First-principles data

At the HSE level, Nd<sub>2</sub>O<sub>6</sub>U (Immm, #71) (remark: 4f levels left out) shows a calculated min. direct gap of 3.22 eV.
At the HSE level, TlSCN (thallium(I) thiocyanate) (Pbcm, #57) shows a calculated min. direct gap of 3.06 eV.
At the HSE level, BK<sub>3</sub>N<sub>2</sub> (P4<sub>2</sub>/mnm, #136) shows a calculated min. direct gap of 2.47 eV.
At the HSE level, CsCl·3H<sub>2</sub>O (P-6, #174) shows a calculated min. direct gap of 6.75 eV.
According to HSE, CrSeCl (Pmma) has a calculated min. direct gap of 0.71 eV.
According to HSE, CdGaPS (Cc, #9) has a calculated min. direct gap of 2.09 eV, a density ρ of 4.46 g/cc and a decomposition energy (negative if stable) of 84 meV atom⁻¹.
When SiC (cubic, F-43m) is measured, the smallest direct gap is 6.0 eV (300 K). At the r²SCAN level, 2H-SiC (P63mc) shows a calculated min. direct gap of 4.47 eV.
According to HSE, AgCa<sub>2</sub>LiP<sub>2</sub> (Pnma, #62) has a calculated min. direct gap of 1.36 eV.
According to HSE, RbInO2 (R-3m) has a calculated min. direct gap of 3.80 eV.
At the r²SCAN level, Hg3Ge3Si5O17 (P1) shows a calculated min. direct gap of 2.93 eV.
At the HSE level, AgInTe<sub>4</sub>Zn<sub>2</sub> (I-42m, #121) shows a calculated min. direct gap of 1.53 eV.
According to HSE, CsNaPdSb<sub>2</sub> (Cmcm, #63) has a calculated min. direct gap of 1.08 eV.
At the HSE level, O<sub>6</sub>Sn<sub>2</sub>SrZn (C2/m, #12) shows a calculated min. direct gap of 4.18 eV and a density ρ of 5.36 g/cc.
According to HSE, HMo<sub>2</sub>NaP<sub>4</sub> (P2<sub>1</sub>/m, #11) has a calculated min. direct gap of 1.02 eV.
At the HSE level, ordered Sn<sub>0.5</sub>Ge<sub>0.5</sub>Cl<sub>2</sub> (Amm2, #38) shows a calculated min. direct gap of 1.71 eV.
According to HSE, Br<sub>2</sub>InTl (Pmma, #51) has a calculated min. direct gap of 1.94 eV.